Calculated properties

rev-vdW-DF2 gives Ru(C6H6)(chd) adsorbed on Ru(0001) precovered with 7.5 H per nm² (1.59 nm² cell, chd: 1,3-cyclohexadiene) a net Bader charge on the adsorbate of 0.00 e, a work function change on adsorption of -1.24 eV and a highest harmonic wavenumber of the adsorbate of 3079 cm-1.
r²SCAN+rVV10 gives AlCl3 adsorbed on hydroxylated α-Al2O3(1-102), with 4.1 terminal OH and 4.1 bridging OH per nm² (coverage 0.82 per nm², intact) (remark: partly dissociated, with a bond stretched by over 18%; a bond of the surface opens) a net Bader charge on the adsorbate of 0.02 e and a vacuum level shift on adsorption of 0.78 eV.
r²SCAN+rVV10 predicts that AlEt3 adsorbed on amorphous SiO2 with 4.1 OH per nm² (coverage 0.69 × 10¹⁴ cm⁻², molecular state) (remark: one small patch, and a learned potential made the glass; the surface is metastable, as it has a lower form; at best metastable, as a reacted form is lower in r2SCAN+rVV10) has a net Bader charge on the adsorbate of 0.06 e and a vacuum level shift on adsorption of 0.03 eV.
rev-vdW-DF2 predicts that CH3CHOH on Br-precovered Mo(110) (5.3 Br/nm²) (cell cross-section 1.12 nm^2) (remark: the layer rearranges into a higher form than its reference, and a lower one may exist) has a net Bader charge on the adsorbate of -0.49 e, a work function change on adsorption of -0.33 eV and a highest harmonic wavenumber of the adsorbate of 3494 cm-1.
rev-vdW-DF2 predicts that CCN adsorbed on Al/Sc-terminated Al3Sc(111) has a net Bader charge on the adsorbate of -2.40 e, a work function change on adsorption (one adsorbate per 1.16 nm²) of 0.13 eV and a highest harmonic wavenumber of the adsorbate of 1742 cm-1.
r²SCAN+rVV10 predicts that Co(CO)3(NO) adsorbed on bare Ir(111) (coverage 0.98 per nm², intact) (remark: at best metastable, as a reacted form is lower in r2SCAN+rVV10) has a net Bader charge on the adsorbate of -0.26 e and a work function change on adsorption of -0.05 eV.
r²SCAN+rVV10 gives NF3 adsorbed on bare bixbyite In2O3(111) (coverage 0.56 per nm², intact) (remark: at best metastable, as a reacted form is lower in r2SCAN+rVV10) a net Bader charge on the adsorbate of -0.01 e and a vacuum level shift on adsorption of -0.16 eV.
rev-vdW-DF2 gives Rh(111) with adsorbed CNC(CH3)(O)NC a net Bader charge on the adsorbate of -0.98 e, a work function change on adsorption (one adsorbate per 1.01 nm²) of 0.07 eV and a highest harmonic wavenumber of the adsorbate of 3064 cm-1.